| Formula | Case | Functional | Remark | Result |
|---|---|---|---|---|
| non-crystalline TiO<sub>2</sub> with 4.1 surface OH groups per square nanometer | reaction C5H13O3Si* + H* → C5H14O3Si at a full inhibitor layer of trimethoxy(propyl)silane (bound by Si(nPr)(OMe)3 + H* → SiC5H13O2* + CH4O; 2.0 per nm²), 1.46 nm² cell | transition-state theory on rev-vdW-DF2//r2SCAN+rVV10 | r2SCAN+rVV10 missed its lab check on layers' densities and losses; one patch of a glass that a learned potential made; with estimated vibrations | Arrhenius activation energy of the forward reaction (250 °C) 0.66 eV; log10 of the rate constant of the forward reaction in s⁻¹ (250 °C) 6.8; Arrhenius activation energy of desorption of the gaseous product (250 °C) 1.54 eV; log10 of the rate constant of desorption of the gaseous product in s⁻¹ (250 °C) 5.4 |
| OH-covered wurtzite CoO(0001) (5.7 bridging OH/nm²) as a model for the native oxide on Co | reaction C6H6N* + H* → aniline at a full inhibitor layer of aniline (bound by aniline + OH* → C6H6N* + H2O; 3.6 per nm²), 1.40 nm² cell | transition-state theory on r2SCAN+rVV10 | this method missed its lab check on layers' densities and losses; a lower path may exist | Arrhenius activation energy of the forward reaction (250 °C) 0.77 eV; log10 of the prefactor of the forward reaction in s⁻¹ (250 °C) 12.6; log10 of the rate constant of the forward reaction in s⁻¹ (250 °C) 5.2; log10 of the reverse rate constant in s⁻¹ (250 °C) 11.6 |